First-principles data

Within PET-OMat-S (machine-learned potential), LaOs3Sn2 in P6/mmm, No. 191 is found to have a lowest optical phonon at the zone centre (negative if imaginary) of -87.85 cm⁻¹. Within r2SCAN+D3(BJ)-ATM, Bi4O3Te3 in C2, No. 5 is found to have a volume of 27.9 Å³ per atom. Within PBE, ordered Sn1.5Ge1.5N4 in Pm, No. 6 ((100)-plane biaxial strain: +1.5%) is found to have a volume of 15.1 Å³ per atom. Within PBEsol, MnSTe in P-6m2, No. 187 is found to have a density of states within about 0.2 eV of the Fermi level of 0.646 states/eV per atom, a spin polarisation near the Fermi level of 58.10 % and a largest spin moment on one atom of 1.731 μB.